3C-SiC (F-43m), vacancy of C next to a vacancy of Si, 3C polytype, charge -1, spin 1/2, about Cs symmetry, nucleus: C with 4 Si at 1.88 to 1.91 Å, 2.94 Å from the atom with the most spin by DFT-HSE06 → A_iso(¹³C) 15.4 MHz, dipolar ¹³C hyperfine coupling constant T (A∥ = a_iso + 2T) 3.36 MHz, local spin population from Voronoi analysis 0.031 electrons, s-orbital spin population in the atom's PAW sphere 0.003 electrons, spin-up minus spin-down p occupation in the atom's PAW sphere 0.017 electrons